Task: estimate the Meep, on r²SCAN+D4 with the gap of HSE06 result for the lithium silver telluride Li2Ag4Te3 (space group P2_1/c, no. 14).
Answer: extinction ratio of the wire grid at 248 nm 30.5 dB and transmission of the wire grid at 248 nm 45 %

Task: estimate the Meep, on r²SCAN with the gap of HSE06 result for Sn2OIF (space group Ccc2, no. 37).
Answer: extinction ratio of the wire grid at 248 nm 47.0 dB and transmission of the wire grid at 248 nm 41 %

Q: What does Meep, on r²SCAN with the gap of HSE06 give for Li14Mg4Cd2ZnSi7Te28 (space group Cm, no. 8)?
A: The extinction ratio of the wire grid at 248 nm is 46.8 dB and the transmission of the wire grid at 248 nm is 42 %.

Q: What does Meep, on r²SCAN+D4 with the gap of HSE06 give for platinum(IV) sulfide (PtS2) (space group R-3m, no. 166)?
A: The extinction ratio of the wire grid at 248 nm is 26.9 dB and the transmission of the wire grid at 248 nm is 45 %.